Calculated properties

A neutral H_i center in tetragonal Br6NaRb2Sc [I4/m, #87] (30-atom cell) was studied in GAM, where its total spin moment ms of the cell equals 1 Bohr magnetons. A neutral V_Se center (site 1 of 2) in a sheet of Se4Te2Zr3 (27-atom cell) was studied in HSE06, where its computed largest energy gap near the Fermi level equals 0.592 eV. Within HSE06+D3(BJ), monoclinic F6PdTa [C2/m, #12] is found to have a density of states within about 0.2 eV of the Fermi energy of 0.551 states/eV per atom. The (10-10) surface of BaMnP2Se8 [P-3] (5.3 Å film) was studied in HSE06 (remark: doubtful), where its total magnetic moment per atom equals 0.33 μB per atom. rhombohedral Ba2CuPt (11-20) [R3m, #160] (8.9 Å film) was studied in HISS, where its computed band gap equals 0.00 eV. trigonal GaGeY (11-20) [P3m1, #156] (10.3 Å film) was studied in PBEsol, where its workfunction equals 4.11 eV. orthorhombic IrSnY (001) [Pnma, #62] (15.9 Å film) was studied in r2SCAN, where its workfunction equals 3.33 eV. An O_N center in orthorhombic InNZr3 [Cmcm, #63] (1 in 6) was studied in PBEsol, where its ΔE_sub equals -1.41 eV. Within PBEsol, a Cd_Ga center in TlSe-type GaInSe2 [I4/mcm, #140] (1 in 8) is found to have a ΔE_sub of 0.65 eV. Within r²SCAN+rVV10, a neutral V_Ni center in orthorhombic Co5Cu2Ni [Pmm2, #25] (32-atom cell) is found to have a density of states within about 0.4 eV of the Fermi energy of 0.850 states/eV per atom, a spin polarisation in the vicinity of the Fermi level of -67.38 %, a total spin moment ms of the cell of 38.99 Bohr magnetons and a largest local spin magnetic moment μ_spin of 1.973 Bohr magnetons. tetragonal FeMoTi2 [P4/mmm, #123] was studied in PBEsol, where its formation energy equals -0.23 eV per atom. Within r²SCAN+D3(BJ), a neutral Sn_Hf center (site 2 of 2) in monoclinic Hf2Se8SnZr [P2/m, #10] (24-atom cell) is found to have a density of states within about 0.4 eV of the Fermi energy of 0.187 states/eV per atom. rhombohedral I3IrTe6 [R-3c, #167] was studied in MS2, where its computed largest energy gap near the Fermi level equals 1.073 eV and its computed energy of the lowest unoccupied state relative to the highest occupied state equals 1.073 eV. Sn substituting for W (site 2 of 3) in TaW3N4 [Pmm2] (1 in 12) was studied in r2SCAN, where its ΔE_sub equals 2.60 eV. Within LDA, rhombohedral Al3Cu4 [R-3, #148] is found to have a density of states within about 0.4 eV of the Fermi energy of 0.198 states/eV per atom. Within PET-MAD-S 1.6+D3(BJ) (machine-learned potential), ZrSnTe4 [Cmc21] is found to have a frequency of the lowest Γ-point optical mode (negative values denote imaginary frequencies) of 32.27 cm⁻¹. Within r2SCAN, a neutral V_Hf center in hexagonal Ca2HfIr3 [P63/mmc, #194] (36-atom cell) is found to have an average displacement of first-nearest-neighbor atoms away from the defect site of -0.044 Å and a maximum change in position of a host atom of 0.230 Å. Within r2SCAN, Ga5As3Se3 [Pmm2] is found to have an electron effective mass of 0.11 m_0. cubic CoGaRuV [F-43m, #216] was studied in PBEsol, where its bulk modulus equals 238 GPa. Within PET-MAD-S 1.6 (machine-learned potential), orthorhombic SbTi5 [Cmmm, #65] (remark: without LO-TO splitting) is found to have a highest optical phonon frequency at Γ of 251 cm⁻¹. The (010) surface of Cd2OS [Cm] (7.7 Å film) was studied in HISS, where its computed minimum vertical band gap equals 2.752 eV. Within r2SCAN, a neutral V_As center in trigonal As2MgO6 [P-31m, #162] (27-atom cell) is found to have a total spin moment ms of the cell of 5 Bohr magnetons and a largest local spin magnetic moment μ_spin of 0.624 Bohr magnetons. Within LDA, Ba2Mg2SiGe [Pmc21] is found to have a volume of 26.0 Å³/atom. Within HISS, orthorhombic RhTi7 [Immm, #71] is found to have a computed band gap of 0.00 eV. orthorhombic Au2Nb (001) [Cmcm, #63] (4.8 Å film) was studied in HSE06 (remark: doubtful: it includes the strain energy of another functional's geometry), where its surface energy γ equals 1.04 J m-2. A Sn_Ti center in D022 Al3Ti (1 in 9) was studied in r²SCAN-L (remark: doubtful: it includes the strain energy of another functional's geometry), where its ΔE_sub equals 3.48 eV. tetragonal Co3FeSc4 [I4/mmm, #139] was studied in r²SCAN+rVV10, where its density of states within about 0.2 eV of the Fermi energy equals 0.386 states/eV per atom. monoclinic GaNi4Sc4Si3 [P2/m, #10] was studied in r²SCAN+rVV10, where its density of states within about 0.4 eV of the Fermi energy equals 0.639 states/eV per atom. Within LDA, a Ga_Si center (site 3 of 3) in orthorhombic GeSi4Sn3 [Pmm2, #25] (1 in 16) (remark: doubtful: it includes the strain energy of another functional's geometry) is found to have a ΔE_sub of -0.09 eV. Within HSE06, a neutral Se vacancy (site 1 of 5) in MgZn6Se5Te2 [R3m] (42-atom cell) is found to have an average displacement of first-nearest-neighbor atoms away from the defect site of -0.021 Å and a maximum change in position of a host atom of 0.890 Å. tetragonal AgBiSTe (100) [P4/nmm, #129] (4.7 Å film) was studied in LDA, where its computed minimum vertical band gap equals 0.451 eV. A P_Se center (site 4 of 4) in monoclinic Ga5In3Se4Te4 [Pm, #6] (1 in 8) was studied in r²SCAN+D3(BJ), where its ΔE_sub equals 1.54 eV.